Calculations on LiLa2Rh4P3 (space group P-4m2) with r²SCAN yield a mean Bader charge (Li) of 0.84 e, a mean Bader charge (La) of 1.56 e, a mean Bader charge (Rh) of -0.55 e and a mean Bader charge (P) of -0.58 e.
Calculations on YVSn (space group P4/nmm) with r²SCAN yield a mean Bader basin volume (Y) of 17.8 Å³, a mean Bader basin volume (V) of 16.4 Å³ and a mean Bader basin volume (Sn) of 35.9 Å³.
With r2SCAN+U, we obtain for FeIn2TiO6 (space group P1) a field gradient Vzz (Fe) of 16.8 ×10²¹ V/m², a field gradient's asymmetry (Fe) of 0.14, a field gradient Vzz (Ti) of 2.22 ×10²¹ V/m², a field gradient's asymmetry (Ti) of 0.47, a quadrupole coupling size (Ti) of 13.3 MHz and a highest NQR line (Ti) of 2.77 MHz.
Calculations on GdSbTe (space group P4/nmm) with r2SCAN+rVV10 yield a computed band gap of 0.00 eV.
With r²SCAN, we obtain for Y3Ag4SnS8 (space group R-3m) a daylight through a 10 nm film of 66 %, a width of hyperbolic range of 0.16 eV and a mean interband ε2 from 800 to 2500 nm of 0.61.
Calculations on Ru2TiSn (space group P4/mmm) with r²SCAN yield a field gradient Vzz (Ru) of -2.60 ×10²¹ V/m², a field gradient's asymmetry (Ru) of 0.91, a quadrupole coupling size (Ru) of 29.0 MHz, a highest NQR line (Ru) of 7.77 MHz, a field gradient Vzz (Ti) of -2.13 ×10²¹ V/m² and a field gradient's asymmetry (Ti) of 0.00.
Calculations on SrCdBi2 (space group I4/mmm) with r2SCAN+rVV10 yield a unscreened plasma energy of free electrons of 4.30 eV, a least unscreened plasma energy over polarisations of 0.85 eV, a lowest plasmon of 11.96 eV, a sunlight absorbed by an opaque piece of 49 %, a daylight through a 10 nm film of 25 % and a width of hyperbolic range of 1.02 eV.
Calculations on Rb2BeMnS4 (space group Fddd) with r2SCAN+rVV10 yield a volume of 25.5 Å³ per atom.
Calculations on Na2Ca3Ta2O9 (space group R32) with r²SCAN yield a shear modulus of 46.2 GPa, a Young's modulus of 114 GPa, a Poisson ratio of 0.23, a density of 4.98 g/cm³, a hydrostatic bulk modulus of 64.7 GPa and a universal anisotropy index of 0.84.
Calculations on CrTa2F12 (space group P-1) with r2SCAN+U+rVV10 yield a site moments (Cr) of 3.15 μB.
With r²SCAN, we obtain for TbB3O6 (space group Pbcn) a mean Bader basin volume (Tb) of 13.7 Å³, a mean Bader basin volume (B) of 1.3 Å³ and a mean Bader basin volume (O) of 13.3 Å³.
With r²SCAN, we obtain for YRhTeO6 (space group P-31c) a bulk over shear modulus of 2.21, a longitudinal sound speed of 6.56 km/s, a transverse sound speed of 3.49 km/s, a mean sound speed of 3.89 km/s, a Debye temperature of 499 K and a minimum lattice thermal conductivity of 1.4 W/(m K).